DFT results

Within r²SCAN+rVV10, Ba2CuAuP2 (P-6m2) is found to have a number of 3p electrons per phosphorus atom in filled states of 4.6 and an occupied P 3p band centre relative to EF of -2.97 eV. Within r2SCAN, Y₄CrOS₆ (No. 31) is found to have a number of 3p electrons per sulfur atom in filled states of 4.8 and a barycentre of the filled part of the S 3p band referenced to the valence band edge Ev of -3.62 eV. SrAg₃Ga (No. 107) was studied in r2SCAN, where its number of 4d electrons per silver atom in filled states equals 9.8, its occupied Ag 4d band centre relative to EF equals -4.99 eV, its number of 4s electrons per gallium atom in filled states equals 1.5, its occupied Ga 4s band centre relative to EF equals -6.42 eV, its number of 4p electrons per gallium atom in filled states equals 2.8 and its occupied Ga 4p band centre relative to EF equals -2.33 eV. Within r²SCAN+U, Rb2UI2Br4 (C2/m) is found to have a number of 4p electrons per rubidium atom in filled states of 6.0, a barycentre of the filled part of the Rb 4p band referenced to the valence band edge Ev of -10.14 eV, a number of 6d electrons per uranium atom in filled states of 2.3, a number of 5f electrons per uranium atom in filled states of 2.8, a barycentre of the filled part of the U 5f band referenced to the valence band edge Ev of -0.71 eV and a number of 5p electrons per iodine atom in filled states of 5.4. Ti₄Nb₂Al₃C₃ (No. 15) was studied in r2SCAN, where its number of 2p electrons per carbon atom in filled states equals 3.3 and its occupied C 2p band centre relative to EF equals -3.83 eV. Cs2AlU3O12 (R-3m) was studied in r2SCAN, where its number of 5p electrons per cesium atom in filled states equals 5.9, its occupied Cs 5p band centre relative to EF equals -6.59 eV, its number of 3p electrons per aluminum atom in filled states equals 0.6, its occupied Al 3p band centre relative to EF equals -3.82 eV, its number of 6d electrons per uranium atom in filled states equals 1.7 and its occupied U 6d band centre relative to EF equals -3.15 eV. Y₂Pt₄AlSn₃ (No. 115) was studied in r2SCAN, where its number of 5s electrons per tin atom in filled states equals 1.3, its occupied Sn 5s band centre relative to EF equals -8.42 eV, its number of 5p electrons per tin atom in filled states equals 2.8 and its occupied Sn 5p band centre relative to EF equals -3.77 eV. Within r²SCAN+rVV10, C₇H₈O₃ (No. 14) is found to have a number of 2p electrons per carbon atom in filled states of 2.7, a barycentre of the filled part of the C 2p band referenced to the valence band edge Ev of -4.50 eV, a number of 1s electrons per hydrogen atom in filled states of 0.7, a barycentre of the filled part of the H 1s band referenced to the valence band edge Ev of -5.52 eV, a number of 2p electrons per oxygen atom in filled states of 4.6 and a barycentre of the filled part of the O 2p band referenced to the valence band edge Ev of -3.87 eV. Ba₅Sr₄ (No. 139) was studied in r2SCAN, where its number of 5p electrons per barium atom in filled states equals 6.0 and its occupied Ba 5p band centre relative to EF equals -14.69 eV. Within r²SCAN+rVV10, Cs₅TlI₆ (No. 12) is found to have a number of 5p electrons per cesium atom in filled states of 6.0, a barycentre of the filled part of the Cs 5p band referenced to the valence band edge Ev of -7.18 eV, a number of 6s electrons per thallium atom in filled states of 2.0, a barycentre of the filled part of the Tl 6s band referenced to the valence band edge Ev of -3.60 eV, a number of 6p electrons per thallium atom in filled states of 0.9 and a number of 5p electrons per iodine atom in filled states of 5.7. Ba4As (Fdd2) was studied in r²SCAN+rVV10, where its number of 5p electrons per barium atom in filled states equals 6.0, its occupied Ba 5p band centre relative to EF equals -14.60 eV, its number of 4s electrons per arsenic atom in filled states equals 1.9, its occupied As 4s band centre relative to EF equals -9.99 eV, its number of 4p electrons per arsenic atom in filled states equals 5.0 and its occupied As 4p band centre relative to EF equals -2.14 eV. In₄SnBr₆ (No. 128) was studied in r²SCAN+rVV10, where its number of 4p electrons per bromine atom in filled states equals 5.3 and its barycentre of the filled part of the Br 4p band referenced to the valence band edge Ev equals -2.68 eV.